Simulation summary

formula, case, theory, remark, result
the reaction CFO* → CO* + F* on Ir(111), -, rev-vdW-DF2, this method missed its lab check, transition-state energy relative to the adsorbed reactant 0.30 eV
reaction Ru(cymene)(chd)* → Ru(chd)* + cymene* on Ru(0001), "chd: 1,3-cyclohexadiene, cymene: p-cymene", r²SCAN+rVV10//rev-vdW-DF2, "the same calculation in rev-vdW-DF2 missed its lab check; the path may rise further; only an estimate, as no saddle converged", transition-state energy relative to the adsorbed reactant 1.08 eV; TS energy vs. gas-phase reactant -1.26 eV
reaction Mo((CH3)3CN)Cl* → Mo((CH3)3CN)* + Cl* on Mo(110), -, r²SCAN+rVV10//rev-vdW-DF2, the same calculation in rev-vdW-DF2 missed its lab check, transition-state energy relative to the adsorbed reactant 0.37 eV
H transfer from adsorbed CHOH to the Ni/Si-terminated NiSi(010) surface (unit cell with b < a < c) to give COH* and H*, -, r²SCAN+rVV10//rev-vdW-DF2, the same calculation in rev-vdW-DF2 missed its lab check, transition-state energy relative to the adsorbed reactant 1.09 eV
surface decomposition of CH3C(CH)NH2* to CH3C(CH)NH* + H* on the Si termination of CoSi2(111), -, r²SCAN+rVV10//rev-vdW-DF2, the same calculation in rev-vdW-DF2 missed its lab check, transition-state energy relative to the adsorbed reactant 0.81 eV
reaction Al(iPr-amd)I* → Al(iPr-amd)* + I* on Al/Ni-terminated NiAl(110), "iPr-amd: N,N'-diisopropylacetamidinate", optB88-vdW//rev-vdW-DF2, the same calculation in rev-vdW-DF2 missed its lab check; a bond is so stretched that an adsorbate may be little more than its pieces, transition-state energy relative to the adsorbed reactant 0.13 eV
elementary step Si2H6(ad) → SiH3SiH2(ad) + H(ad) on acac-modified Rh(111) (ligand density 1.9 nm⁻²), "1.57 nm² cell, acac: acetylacetonate", r²SCAN+rVV10//rev-vdW-DF2, "the same calculation in rev-vdW-DF2 missed its lab check on clean surfaces' barriers; an adsorbed state may be short-lived; only a state on top of the layer, and a chemisorbed one may have been missed; it may split as it lands; the saddle is mainly another motion than the bond's breaking; the slab's lower magnetic state isn't used", transition-state energy relative to the adsorbed reactant 0.32 eV
CH3CO* → CH3* + CO* on Ni(111), -, optB88-vdW//rev-vdW-DF2, the same calculation in rev-vdW-DF2 missed its lab check, transition-state energy relative to the adsorbed reactant 1.01 eV
the reaction Ti(CH3)(Cp)* → Ti(CH3)* + (Cp)* on Al-terminated Al3Ti(110), -, RPBE//rev-vdW-DF2, the saddle has no imaginary mode on a rigid slab; a much lower path may exist; DFT didn't follow the whole path, transition-state energy relative to the adsorbed reactant 1.62 eV
IrH(CO)3* → Ir(CO)3* + H* on Al/Ir-terminated IrAl(110), -, optB88-vdW//rev-vdW-DF2, the same calculation in rev-vdW-DF2 missed its lab check, transition-state energy relative to the adsorbed reactant 0.05 eV
the reaction AlH(Me-amd)* → Al(Me-amd)* + H* on Al-terminated θ-CuAl2(001), "Me-amd: N,N'-dimethylacetamidinate", r²SCAN+rVV10//rev-vdW-DF2, the same calculation in rev-vdW-DF2 missed its lab check, transition-state energy relative to the adsorbed reactant 0.71 eV
surface decomposition of (CH3)3CN* to CH3C(CH2)(CH3)N* + H* on the Si termination of Mo3Si(110), -, RPBE//rev-vdW-DF2, -, transition-state energy relative to the adsorbed reactant 1.47 eV
surface reaction RhF3* → RhF2* + F* on the Si-terminated MnP-type RhSi(011) surface (axes b < a < c), -, rev-vdW-DF2, this method missed its lab check; a reactant or product has no intact minimum; further bonds break past the saddle, transition-state energy relative to the adsorbed reactant 0.05 eV
dissociation of adsorbed TiCl4 into TiCl3* and Cl* on Si-terminated C54 TiSi2(111), -, rev-vdW-DF2, this method missed its lab check, transition-state energy relative to the adsorbed reactant 0.25 eV; TS energy vs. gas-phase reactant -0.52 eV
reaction cyclo[CCHCHCHCH]* → CHCHCHCHC* on Ru/Si-terminated CsCl-type RuSi(110), -, rev-vdW-DF2, this method missed its lab check, transition-state energy relative to the adsorbed reactant 1.29 eV
dissociation of adsorbed OH into adsorbed H and O on Al-terminated Al3Ta(110), -, rev-vdW-DF2, this method missed its lab check, transition-state energy relative to the adsorbed reactant 0.94 eV
the reaction Ti(CH3)2(Cp)* → Ti(CH3)(Cp)* + CH3* on N/Ti-terminated TiN(100), -, RPBE//rev-vdW-DF2, -, transition-state energy relative to the adsorbed reactant 1.16 eV
H loss from CH3CH2CH2* to give CH3CH2CH* and H* on the Si-terminated (10-11) facet of hexagonal-phase MoSi2, -, rev-vdW-DF2, this method missed its lab check, transition-state energy relative to the adsorbed reactant 0.76 eV
reaction NiF* → Ni* + F* on Ni-terminated δ-Ni2Si(100) (axes b < a < c), -, rev-vdW-DF2, this method missed its lab check; the saddle is mainly another motion than the bond's breaking, transition-state energy relative to the adsorbed reactant 0.16 eV
surface decomposition of CH3C(CH)OH* to CH3C(CH)O* + H* on the Si termination of NiSi2(111), -, RPBE//rev-vdW-DF2, -, transition-state energy relative to the adsorbed reactant 1.00 eV
conversion of adsorbed cyclic CCCHCHCH into adsorbed CCHCHCHC on TaSi2(10-12) with Si termination, -, RPBE//rev-vdW-DF2, the surface itself rearranges, transition-state energy relative to the adsorbed reactant 1.08 eV
elementary step NH2* → NH* + H* on β-Mo2N(001) (Mo/N termination), -, optB88-vdW//rev-vdW-DF2, the same calculation in rev-vdW-DF2 missed its lab check, transition-state energy relative to the adsorbed reactant 1.15 eV